Computed values

According to r2SCAN, Ba2LaO6Re in Fm-3m has an unscreened plasma energy of the conduction electrons of 1.84 eV, a lowest bulk plasmon energy of 0.89 eV, a transparency bandwidth above the plasmon resonance of 2.49 eV, a fraction of incident sunlight absorbed by an opaque specimen of 83 %, a daylight transmittance of a 10 nm film of 95 % and an average interband ε₂ between 800 and 2500 nm of 0.07.
At the r2SCAN level, As2CuLa in P4/nmm shows an unscreened plasma energy of the conduction electrons of 5.03 eV, a smallest principal Drude plasma energy ħω_p of 0.84 eV, a lowest bulk plasmon energy of 15.10 eV, a fraction of incident sunlight absorbed by an opaque specimen of 48 %, a daylight transmittance of a 10 nm film of 37 % and a hyperbolic bandwidth of 1.14 eV.